Simulation summary

Formula; System; Theory; Remark; Zn–O distance (attacked atom to leaving atom) [Å]; Distance from the molecule-derived N to the attacked Zn site [Å]; Separation between the incoming molecule's N and the transferred H [Å]; Distance between the leaving O and the transferred H [Å]
a-Zn2SiO4; reaction Zn-O + NH3 → Zn-NH2 + H-O of one molecule with one Zn-O bond, representative Zn–O bond of 1.98 Å, attacked Zn 4-coordinated by O, leaving O bonded to 1 Si and 2 Zn at 100° and 121° to the bond, product state; r2SCAN+rVV10; "a learned potential made the glass; other bonds change too; the attacked bond doesn't fully break"; 2.07; 2.07; 3.96; 1.00